{"formula": "Ca2TaMoO6 (11-2)", "sg": "P21/c, #14", "xc": "r2SCAN", "specific surface energy [J m-2]": 1.50}
{"formula": "Ca2Mn3O8", "sg": "C2/m", "case": "(110) surface", "xc": "r2SCAN", "specific surface energy [J m-2]": 1.16}
{"formula": "defect chalcopyrite CdAl2Te4 (110)", "xc": "r2SCAN", "remark": "may be polar", "specific surface energy [J m-2]": 0.48}
{"formula": "Er3Rh2In3 (11-20)", "sg": "P-62m, #189", "xc": "r2SCAN", "specific surface energy [J m-2]": 1.26}
{"formula": "CeCu4Al (131)", "sg": "Cmmm, #65", "xc": "PBEsol", "specific surface energy [J m-2]": 1.56}
{"formula": "SbTe (0001)", "sg": "P-3m1, #164", "xc": "vdW-DF3-opt2", "specific surface energy [J m-2]": 0.20}
{"formula": "MoBe12", "sg": "I4/mmm", "case": "(210) surface", "xc": "r2SCAN", "specific surface energy [J m-2]": 2.59}
{"formula": "MgCl6 (001)", "sg": "C2/m, #12", "xc": "r²SCAN+rVV10", "specific surface energy [J m-2]": 0.11}